compound  symmetry  system  theory  result
α-Si$_{3}$N$_{4}$  -  Pd substitutional on Si, on the 6c site with 4 N neighbours at a mean 1.74 Å  r2SCAN meta-GGA  Q$_{Bader}$(Pd), q = +2 1.23 e; Q$_{Bader}$(Pd), q = +1 1.16 e; Q$_{Bader}$(Pd), q = -3 0.29 e; Q$_{Bader}$(Pd), q = -4 -0.15 e
magnesium oxide (MgO)  -  interstitial Pd atom  r2SCAN meta-GGA  Q$_{Bader}$(Pd), q = +3 0.85 e; Q$_{Bader}$(Pd), q = +2 0.53 e; Q$_{Bader}$(Pd), q = +1 0.13 e; Q$_{Bader}$(Pd), q = 0 -0.41 e
zinc-blende GaAs  F-43m  Pd on Ga's site  r2SCAN meta-GGA  Q$_{Bader}$(Pd), q = -2 -0.22 e
α-PdCl$_{2}$, (110) surface  -  top Pd atom (originally bonded to 4 Cl) carrying 1 PMe3, 1.55 nm² cell  r2SCAN+rVV10  net Bader charge on the Pd atom 0.47 e; net Bader charge of all ligands 0.62 e; outward displacement of the Pd atom 1.05 Å; shortest surface bond of the Pd atom 2.33 Å; number of unbroken bonds between the Pd atom and the surface 3